DFT results

| Crystal | Case | Functional | Remark | Result |
|---|---|---|---|---|
| corundum (Al2O3) | Hf at the Al position next to Hf at the Al position, charge -1, spin 1/2, about Ci symmetry, nucleus: Al with 6 O at 1.74 to 2.05 Å, 3.34 Å from the atom with the most spin, mean of 2 alike | DD-PBE0 on HSE06 geometries | the isotropic part lacks core polarization | isotropic component of the aluminum-27 hyperfine interaction 20.2 MHz; axial part b of the aluminum-27 hyperfine interaction (A∥ = A_iso + 2b) 1.15 MHz |
| amorphous oxide with a metal composition of In:Ga:Zn = 2:3:1 | O atom (bonded to 2 In and 1 Ga; 3.39 Å from the defect) at an O vacancy holding one H (charge +1; as H on metal; the missing O was bonded to 1 In and 2 Ga; nearest metals Ga at 1.8 Å, In at 2.2 Å, Ga at 2.5 Å, Ga at 3.4 Å and Ga at 3.8 Å) | r2SCAN | not checked against measurements; a learned potential made the glass; without the cell's charged background, about 0.2 eV higher per unit of positive charge; with the core hole its sign may differ | O 1s BE shift (initial state only) vs. mean O BE of the defect-free film 0.14 eV; O 1s BE shift (initial state only, same atom, defective minus pristine) -0.16 eV |